Simulation summary

| compound | space group | method | bulk modulus [GPa] |
|---|---|---|---|
| ordered Sc₀.₆Al₀.₂In₀.₂N | P2/m | PET-MAD-S 1.6 (machine-learned potential) | 209 |
| CuHg3S4 | Pmm2 | PET-MAD-S 1.6 (machine-learned potential) | 59 |
| Si5C7 | P1 | DFT (PBE) | 189 |
| ordered In₀.₂Al₀.₈P₀.₆As₀.₄ | Imm2 | MACE-MPA-0 (machine-learned potential) | 85 |